Compound & Case & Theory & Remark & Result \\
\hline
antipolar Pbca HfO$_2$ (011) slab in vacuum (8 cation layers) & indexing cell 10.0 Å × 5.2 Å × 5.0 Å, H$_2$O uptake of 6 per 72 Å² per side & r2SCAN+rVV10 & not checked against measurements & average charge from Bader analysis for surface H$_2$O not attached to any cation -0.01 e; avg. M–H$_2$O bond length (surface H$_2$O, bound to 1 cation) 2.27 Å; mean Bader charge of surface μ_1-H$_2$O 0.02 e \\
a free-standing (001) film of 6 cation layers cut from monoclinic (P21/c) Hf0.5Zr0.5O2 & Hf and Zr in alternate planes, with 3 H2O taken up on each face per 27 Å² cell & r2SCAN+rVV10 & not checked against measurements; some molecules are loosely bound and turn easily; sensitive to the arrangement of H & mean Bader charge of H2O bound to no cations (at the face with the higher vacuum level) 0.00 e; atoms-in-molecules (AIM) charge averaged over H$_2$O species bonded to 1 cation on the face with the higher-lying vacuum level 0.00 e \\